Computed values

formula, space group, theory, remark, bulk elastic modulus [GPa]
BaAuO2, C2/m, DFT-r2SCAN, -, 83
Ca3Ag2, P-3m1, DFT-PBEsol, -, 32
TaNb2Co6Ga3, Immm, DFT-PBEsol, -, 219
KLi2PO3S, Cm, DFT-PBEsol, -, 35
SrCdO2, R-3m, PET-OMAD-S (machine-learned potential), -, 108
Na3Ag3As2, R-3m, DFT-PBEsol, -, 35
Ti2Al5Ag, Amm2, PET-OMat-S (machine-learned potential), -, 109
HfPt2, I4/mmm, PET-MAD-S 1.6 (machine-learned potential), -, 169
GeBiTe3, R-3, PET-OMat-S+D3(BJ) (machine-learned potential), -, 25
Gd5In, P4/mmm, DFT-r2SCAN, doubtful: it relaxed to a cell whose proportions differ from the given one's by over 8%, 42
Ti3In2Al, P4/mmm, MACE-MPA-0 (machine-learned potential), -, 105
Sr2LuWO6, C2/m, DFT-HSE06, -, 157
Zr6CoIn2, P-62m, SevenNet-l3i5 (machine-learned potential), -, 98
K2HgTe2, I4/mmm, MACE-MPA-0 (machine-learned potential), doubtful: it relaxed to a cell whose proportions differ from the given one's by over 8%, 9
InAl2Sb3, I-4m2, DFT-r2SCAN, -, 52
Ga2AlP2As, I-4m2, PET-OMat-S (machine-learned potential), -, 72
ordered Ga0.5Al0.5S, P-6m2, DFT (LDA), -, 35
LaBiO4, C2/c, DFT-PBEsol, -, 119
MgBeSe2, P-4m2, DFT (LDA), -, 65
In3GaS3Se3, R3, DFT-r2SCAN, -, 75
RbCu4P3, R-3m, MACE-MPA-0 (machine-learned potential), -, 59
V2CuC, R3m, DFT-PBEsol, -, 187
Ag2In2TeSe3, C2, PET-OMAD-S+D3(BJ) (machine-learned potential), -, 53
GaAsO4, C2221, DFT-r2SCAN, -, 19